Computed values

Within DFT (r2SCAN), AgAu5Zn3 in P6_3/mcm is found to have a N(EF) including spin-orbit coupling of 0.27 per eV per atom.
Within DFT (r2SCAN), IrZn3 in I4/mmm is found to have a N(EF) including spin-orbit coupling of 0.31 per eV per atom and a cohesive energy Ec including the spin-orbit interaction of 2.96 eV per atom.
Within r2SCAN+rVV10, HfNb2Se6 in C2/m is found to have a N(EF) including spin-orbit coupling of 0.30 per eV per atom.
GaGe2Bi in I-42d was studied in r2SCAN+rVV10, where its N(EF) including spin-orbit coupling equals 0.09 per eV per atom.
Ac2Mg6Si3 in P-62m was studied in DFT (r2SCAN), where its N(EF) including spin-orbit coupling equals 0.12 per eV per atom.
Sr4Ir2In3 in C2/m was studied in DFT (r2SCAN), where its N(EF) including spin-orbit coupling equals 0.57 per eV per atom.
PdCu2Au in P4/mmm was studied in DFT (r2SCAN), where its N(EF) including spin-orbit coupling equals 0.26 per eV per atom.
Ca6PtAg3 in P21/m was studied in DFT (r2SCAN), where its N(EF) including spin-orbit coupling equals 0.56 per eV per atom.
Sc4Pt3Cu in R-3m was studied in DFT (r2SCAN), where its N(EF) including spin-orbit coupling equals 0.44 per eV per atom and its cohesive energy Ec including the spin-orbit interaction equals 5.49 eV per atom.
Within r2SCAN+rVV10, La8Sb5As in I-4 is found to have a N(EF) including spin-orbit coupling of 1.11 per eV per atom.
TaCrMn in Imma was studied in DFT (r2SCAN), where its N(EF) including spin-orbit coupling equals 1.00 per eV per atom and its cohesive energy Ec including the spin-orbit interaction equals 4.75 eV per atom.
Within DFT (r2SCAN), K2Pd2US4 in C2/m is found to have a N(EF) including spin-orbit coupling of 0.29 per eV per atom.